First-principles data

With r2SCAN, we obtain for C at a Σ = 13 (431)[-111] symmetric tilt GB in face-centred cubic Cu (one solute per 0.98 nm² of boundary area) (remark: only its sign was checked against measurements) a Rice-Wang change in the work of separation per solute atom (negative if embrittling) (solute at its most stable site on either fracture surface) of 0.14 eV and a change in the work of separation per area (solute at its most stable site on either fracture surface) of 0.02 J/m². Calculations on Si solute atom at the Σ9 (114) symmetric tilt grain boundary about the [1-10] axis in body-centred cubic Mo (one solute per 0.84 nm² of boundary area) with r2SCAN (remark: only its sign was checked against measurements) yield a Rice-Wang change in the work of separation per solute atom (negative if embrittling) (solute at its most stable site on either fracture surface) of -0.47 eV and a change in the work of separation per area (solute at its most stable site on either fracture surface) of -0.09 J/m². Calculations on Bi at the Σ7 symmetric tilt GB with (321) boundary plane and [-111] rotation axis in fcc Al (one solute per 1.19 nm² of boundary area) with PBEsol (remark: only its sign in r2SCAN was checked against measurements) yield a Rice-Wang change in the work of separation per solute atom (negative if embrittling) (solute at its most stable site on either fracture surface) of -0.94 eV. Calculations on Ti at the Rh(111)/TaN(0001) coincidence interface with Ta-terminated WC-type TaN (1.00 nm² of interface per solute atom, surface cell ratio 16:13, relative rotation 13.9°, residual TaN strain 1.5% / 1.5%) with PBEsol (remark: the same calculation in r2SCAN missed its lab check; an idealized interface, with no sites tried inside the TaN; the conductor would break within itself first) yield a Rice-Wang change in the work of separation per solute atom (negative if embrittling) (solute on the Rh fracture surface) of -0.41 eV. With RPBE, we obtain for P segregated at the Σ9 (114)[1-10] symmetric tilt grain boundary in fcc Rh (one solute per 1.23 nm² of boundary area) (remark: only its sign in r2SCAN was checked against measurements; the fracture surfaces are metastable) a Rice-Wang change in the work of separation per solute atom (negative if embrittling) (solute left where the cleavage finds it) of -0.68 eV. With r2SCAN, we obtain for N at the coincidence interface of Cu(111) with N-terminated WC-type TaN(0001) (one solute atom per 0.66 nm², matched at 4:3 surface cells, rotated by 30°, TaN strained by -0.6% and -0.6%) (remark: this method missed its lab check; an idealized interface, with no sites tried inside the TaN; the fracture surfaces are metastable) a Rice-Wang change in the work of separation per solute atom (negative if embrittling) (solute on the Cu fracture surface) of -0.62 eV and a change in the work of separation per area (solute on the Cu fracture surface) of -0.15 J/m². With RPBE, we obtain for cobalt at the coincidence interface of copper (111) with silicon-terminated 3C-SiC(111) (0.72 nm² of interface per solute atom, surface cell ratio 13:9, relative rotation 13.9°, residual SiC strain -1.4% / -1.4%) (remark: the same calculation in r2SCAN missed its lab check; an idealized interface, with no sites tried inside the SiC; the conductor would break within itself first) a Rice-Wang change in the work of separation per solute atom (negative if embrittling) (solute on the Cu fracture surface) of 0.42 eV. With r2SCAN, we obtain for hcp Ru (20-21)[1-210] symmetric tilt grain boundary containing Zn (one solute per 0.72 nm² of boundary area) (remark: only its sign was checked against measurements; the host has moments that may be an artifact) a Rice-Wang change in the work of separation per solute atom (negative if embrittling) (solute left where the cleavage finds it) of -0.76 eV and a change in the work of separation per area (solute left where the cleavage finds it) of -0.17 J/m².